First-principles data

When HfO$_2$ (polar orthorhombic, No. 29) doped with Al and P on 3.12% and 3.12% of the cation sites respectively (σ = 0, Hf$_{30}$AlPO$_{64}$ SQS (one configuration), homogeneous P reversal through Pbcm, O anions traversing the metal planes) is calculated with r2SCAN+rVV10 (remark: a more distorted form of the stress-free polar phase is lower), the mean displacement of the anion sublattice relative to the cation sublattice is 0.775 Å and the effective anion charge averaged over the switching path is -2.06 e.

When wurtzite GaN with Be on 16.7% of the cation sites and Ge on 16.7% of the cation sites (stress-free, one quasi-random Ga32Be8Ge8N48 cell, uniform polarization reversal through the layered hexagonal structure) is calculated with r2SCAN+rVV10, the mean displacement of the anion sublattice relative to the cation sublattice is 1.252 Å and the effective anion charge averaged over the switching path is -2.97 e.

We ran r2SCAN+rVV10 on polar orthorhombic (Pca21) Hf$_{0.5}$Zr$_{0.5}$O$_2$ with Ti on 12.5% of the cation sites (-2% biaxially strained (001) film, disorder represented by a single Hf$_{14}$Zr$_{14}$Ti$_4$O$_{64}$ SQS, concerted polarization flip, polar and spacer layers exchanging roles) and found that its mean displacement of the anion sublattice relative to the cation sublattice is 0.613 Å and its effective anion charge averaged over the switching path is -2.04 e.

When polar orthorhombic (Pca21) Hf$_{0.5}$Zr$_{0.5}$O$_2$ with Lu on 6.25% of the cation sites and compensating vacancies on 1.56% of the O sites ((001) film with ε$_{xx}$ = ε$_{yy}$ = +2% in the film plane, one Hf$_{15}$Zr$_{15}$Lu$_2$O$_{63}$ SQS supercell, homogeneous reversal via space group Pbcm, O atoms traversing the cation planes) is calculated with r2SCAN+rVV10, the mean displacement of the anion sublattice relative to the cation sublattice is 0.729 Å and the effective anion charge averaged over the switching path is -2.08 e.

When charge-compensated Al/Si co-doped polar orthorhombic HfO$_2$ (Pca2_1) with Al on 12.5% and Si on 6.25% of cation sites and vacancies on 3.12% of O sites (fully relaxed at zero stress, one Hf$_{26}$Al$_4$Si$_2$O$_{62}$ special quasirandom structure, uniform switching path that exchanges the polar and spacer layers) is calculated with r2SCAN+rVV10 (remark: includes an atom's hop to another site), the mean displacement of the anion sublattice relative to the cation sublattice is 0.419 Å and the effective anion charge averaged over the switching path is -1.98 e.

When wurtzite AlN with Mg on 25% of the cation sites and Hf on 25% of the cation sites, with the dopants filling adjacent basal planes in turn (stress-free, Al24Mg12Hf12N48 cell, uniform polarization reversal through the layered hexagonal structure) is calculated with r2SCAN+rVV10, the mean displacement of the anion sublattice relative to the cation sublattice is 1.243 Å and the effective anion charge averaged over the switching path is -2.88 e.

We ran r2SCAN+rVV10 on polar orthorhombic (Pca21) HfO2 with Eu on 6.25% of the cation sites and compensating vacancies on 1.56% of the O sites (stress-free, one quasi-random Hf30Eu2O63 cell, uniform polarization reversal through the tetragonal structure) (remark: the tetragonal structure is distorted) and found that its mean displacement of the anion sublattice relative to the cation sublattice is 0.536 Å and its effective anion charge averaged over the switching path is -1.94 e.

We ran r2SCAN+rVV10 on ZrO$_2$, polar orthorhombic Pca21 structure, O sublattice 1.56% vacant with no charge compensation ((001) film, -2% biaxial, Zr$_{32}$O$_{63}$ cell, uniform switching via Pbcm (O across cation planes)) and found that its mean displacement of the anion sublattice relative to the cation sublattice is 0.681 Å and its effective anion charge averaged over the switching path is -1.96 e.

We ran r2SCAN+rVV10 on polar orthorhombic (Pca21) HfO2 with Y on 6.25% of the cation sites and P on 6.25% of the cation sites (stress-free, one quasi-random Hf28Y2P2O64 cell, uniform polarization reversal through the tetragonal structure) (remark: the tetragonal structure is distorted) and found that its mean displacement of the anion sublattice relative to the cation sublattice is 0.438 Å and its effective anion charge averaged over the switching path is -1.91 e.

We ran r2SCAN+rVV10 on polar orthorhombic (Pca21) Hf$_{0.5}$Zr$_{0.5}$O$_2$ with Ba on 3.12% of the cation sites and compensating vacancies on 1.56% of the O sites ((111) film with ε$_{xx}$ = ε$_{yy}$ = -3% in the film plane, one Zr$_{16}$Hf$_{15}$BaO$_{63}$ SQS supercell, homogeneous reversal via space group Pbcm, O atoms traversing the cation planes) and found that its mean displacement of the anion sublattice relative to the cation sublattice is 0.613 Å and its effective anion charge averaged over the switching path is -2.04 e.

When polar orthorhombic (Pca21) ZrO2 with uncompensated vacancies on 3.12% of the O sites ((111) film at 0% biaxial strain, Zr32O62 cell, uniform polarization reversal with the polar and spacer layers swapping roles) is calculated with r2SCAN+rVV10, the mean displacement of the anion sublattice relative to the cation sublattice is 0.587 Å and the effective anion charge averaged over the switching path is -2.04 e.

When polar orthorhombic (Pca21) Hf$_{0.5}$Zr$_{0.5}$O$_2$ with Sr on 3.12% of the cation sites and compensating vacancies on 1.56% of the O sites ((111) epitaxial film, biaxial strain of +1%, alloy modelled by one Zr$_{16}$Hf$_{15}$SrO$_{63}$ SQS, spatially uniform switching via a tetragonal structure) is calculated with r2SCAN+rVV10, the mean displacement of the anion sublattice relative to the cation sublattice is 0.510 Å and the effective anion charge averaged over the switching path is -1.96 e.